G0W0@ωB97X-D3(BJ)//ωB97X-D3(BJ) run on gaseous Ge(NCO)4, name: tetrakis(isocyanato)germane (remark: not checked against measurements) finished: EB of occupied level 9 (numbered from the HOMO, degenerate levels grouped) = 22.7 eV, EB of occupied level 10 (numbered from the HOMO, degenerate levels grouped) = 29.6 eV, EB of occupied level 11 (numbered from the HOMO, degenerate levels grouped) = 30.1 eV, EB of occupied level 12 (numbered from the HOMO, degenerate levels grouped) = 34.8 eV
G0W0@ωB97X-D3(BJ)//ωB97X-D3(BJ) run on gaseous P(OH)3, name: trihydroxyphosphine (remark: not checked against measurements) finished: EB of occupied level 9 (numbered from the HOMO, degenerate levels grouped) = 21.2 eV, EB of occupied level 10 (numbered from the HOMO, degenerate levels grouped) = 31.8 eV, EB of occupied level 11 (numbered from the HOMO, degenerate levels grouped) = 33.3 eV